Formula	Case	Theory	Remark	Result
bare Cu2O(111) surface	ordered monolayer of the amine C4H11N (R-NH2 → RNH2*, R = butyl)	optB88-vdW on rev-vdW-DF2 geometries	not checked against measurements; a non-stoichiometric surface may be more stable; a small difference, which magnifies errors; at one density or more, not every molecule is bonded to the surface; at one density or more, includes a rearrangement of the surface	ΔE_rxn per additional molecule for a coverage change from 3.23 to 4.84 nm⁻² (exothermic if negative) -1.0 eV
methylated a-SiO2 representing SiOCH, with surface densities of 2.8 nm⁻² for Si-CH3 and 1.4 nm⁻² for OH	inhibitor layer of dichlorodimethylsilane (bound by SiMe2Cl2 + H* → SiC2H6Cl* + HCl), 1.45 nm² cell	r2SCAN+rVV10	this method missed its lab check on layers' densities and losses; another form might fill its gaps; one patch of a glass that a learned potential made; the slab may have a lower form; this layer may not form	stepwise reaction energy per added molecule for a coverage increase from 0 to 0.7 molecules/nm² -0.42 eV; stepwise reaction energy per added molecule for a coverage increase from 0.7 to 1.4 molecules/nm² 0.77 eV
clean W(110)	inhibitor layer of butylamine (bound by BuNH2 → C4H10N* + ½ H2), 1.48 nm² cell	RPBE//r2SCAN+rVV10	r2SCAN+rVV10 missed its lab check on layers' densities and losses; this form may be reached only by further steps	stepwise reaction energy per added molecule for a coverage increase from 0 to 0.7 molecules/nm² -0.56 eV; stepwise reaction energy per added molecule for a coverage increase from 0.7 to 1.3 molecules/nm² -0.67 eV; stepwise reaction energy per added molecule for a coverage increase from 1.3 to 2 molecules/nm² -0.34 eV; stepwise reaction energy per added molecule for a coverage increase from 2 to 2.7 molecules/nm² -0.56 eV; stepwise reaction energy per added molecule for a coverage increase from 2.7 to 3.4 molecules/nm² 0.03 eV; stepwise reaction energy per added molecule for a coverage increase from 3.4 to 4 molecules/nm² -0.12 eV
amorphous Al2O3 with 7.2 OH per nm²	inhibitor layer of 1,3-dimethylimidazol-2-ylidene (bound by IMe → IMe*), 1.11 nm² cell	ωB97M-V//r2SCAN+rVV10	r2SCAN+rVV10 missed its lab check on layers' densities and losses; one more molecule would fit; one patch of a glass that a learned potential made; the slab has a lower form	stepwise reaction energy per added molecule for a coverage increase from 0 to 0.9 molecules/nm² -1.94 eV; stepwise reaction energy per added molecule for a coverage increase from 0.9 to 1.8 molecules/nm² -0.73 eV